Calculated properties

Q: What does RPBE//rev-vdW-DF2 give for the H-transfer step from adsorbed CH3C(C)C(C)CH3 to the Ru(10-11) surface, CH3C(C)C(C)CH3* → CH3C(C)C(C)CH2* + H*?
A: The activation barrier from the adsorbed reactant is 0.97 eV.

Q: What does optB88-vdW//rev-vdW-DF2 give for the reaction Al(N(CH3)2)(acac)* → Al(N(CH3)2)* + acac* on Al-terminated θ-CuAl2(001) (acac: acetylacetonate) (remark: the same calculation in rev-vdW-DF2 missed its lab check; DFT didn't follow the whole path)?
A: The activation barrier from the adsorbed reactant is 0.97 eV.

Task: estimate the rev-vdW-DF2 result for the reaction CH2CH* → CH2* + CH* on Mo/N-terminated β-Mo2N(001) (remark: this method missed its lab check).
Answer: activation barrier from the adsorbed reactant 0.76 eV

Q: What does RPBE//rev-vdW-DF2 give for the reaction Co(Me-amd)* → Co* + Me-amd* on Co/Si-terminated CoSi(100) (Me-amd: N,N'-dimethylacetamidinate)?
A: The activation barrier from the adsorbed reactant is 0.56 eV.

Q: What does r²SCAN+rVV10//rev-vdW-DF2 give for the surface reaction OH(ads) → H(ads) + O(ads) on hexagonal MoSi2(10-11) with Si termination (remark: the same calculation in rev-vdW-DF2 missed its lab check)?
A: The activation barrier from the adsorbed reactant is 1.02 eV.

Task: estimate the RPBE//rev-vdW-DF2 result for the surface reaction AlF(ads) → Al(ads) + F(ads) on Mo(321).
Answer: activation barrier from the adsorbed reactant 0.60 eV and energy of the transition state relative to the gas-phase reactant -2.16 eV

Task: estimate the rev-vdW-DF2 result for the reaction AlHI2* → AlI2* + H* on Al/Ir-terminated IrAl(110) (remark: this method missed its lab check; a bond is so stretched that an adsorbate may be little more than its pieces).
Answer: activation barrier from the adsorbed reactant 0.18 eV

Q: What does rev-vdW-DF2 give for the reaction Rh(acac)(CO)2* → Rh(CO)2* + acac* on Rh(111) precovered with 10.2 H per nm² (1.57 nm² cell, acac: acetylacetonate) (remark: this method missed its lab check on clean surfaces' barriers; the barrier may be too high, as the path starts above the reactants' lowest state)?
A: The activation barrier from the adsorbed reactant is 1.37 eV, the energy of the transition state relative to the gas-phase reactant is -1.54 eV and the energy of the transition state less that on the clean surface, both relative to the gas is 0.77 eV.

Q: What does r²SCAN+rVV10//rev-vdW-DF2 give for CH2CH* → CH2C* + H* on Si-terminated TiSi(210) (b < c < a) (remark: the same calculation in rev-vdW-DF2 missed its lab check)?
A: The activation barrier from the adsorbed reactant is 0.94 eV.

Task: estimate the RPBE//rev-vdW-DF2 result for the reaction Al(C2H5)* → Al* + C2H5* on Al-terminated Al3Ta(110).
Answer: activation barrier from the adsorbed reactant 0.57 eV

Task: estimate the r²SCAN+rVV10//rev-vdW-DF2 result for the reaction HBr* → Br* + H* on N-terminated ε-TaN(10-11) (remark: the same calculation in rev-vdW-DF2 missed its lab check; the saddle is mainly another motion than the bond's breaking).
Answer: activation barrier from the adsorbed reactant 0.11 eV and energy of the transition state relative to the gas-phase reactant -0.82 eV

Task: estimate the r²SCAN+rVV10//rev-vdW-DF2 result for cyclo[CH2CH2CH2CHCH]* + * → cyclo[CH2CH2CHCHCH]* + H* on NiSi(111) (Ni/Si-terminated) (remark: the same calculation in rev-vdW-DF2 missed its lab check).
Answer: activation barrier from the adsorbed reactant 1.24 eV and energy of the transition state relative to the gas-phase reactant -0.72 eV